DFT results

Crystal	Theory	Density of electronic states g(E) within roughly 0.4 eV on either side of the Fermi level [states/eV per atom]
rock-salt zirconium monocarbide	PBEsol	0.163